MACE-MPA-0+D3(BJ) (machine-learned potential) gives a B_{Si} center in InSiTe₃ (P-31m) (site fraction 1/6) a substitution energy of 0.86 eV.
DFT-r2SCAN predicts that a Nb_{Zr} center (site 2 of 2) in HfZr₄N₅ (I4/mmm) (25% Nb-doped) has a lattice constant a of 3.203 Å, a lattice constant c of 22.80 Å, a mean distance from the doped site to its 6 nearest neighbours of 2.271 Å and a change in volume per atom of -2.166 %.
DFT-PBEsol predicts that a Mn_{Fe} center in Li-aegirine (LiFeSi₂O₆) (C2/c) (site fraction 1/4) (remark: not the ground state) has a substitution energy of -0.98 eV.
HISS predicts that the (001) surface of Pb2STe (C2/m) (14.3 Å film) has a calculated smallest direct gap of 1.080 eV.